Computed values

1. trigonal BaHg2SnO5 (P3m1, trigonal): r2SCAN+D3(BJ) mean atomic volume 14.4 Å³/atom
2. trigonal B3AlIn2N6 (P31m, trigonal): PBEsol electron band mass 0.31 m_0
3. tetragonal CeLaFe2Pb2 (P4mm, tetragonal): PET-OMat-S (machine-learned potential) E_f -0.09 eV/atom
4. rhombohedral SrAg4Bi2 (R-3m, rhombohedral): SevenNet-l3i5 (machine-learned potential) mean atomic volume 25.2 Å³/atom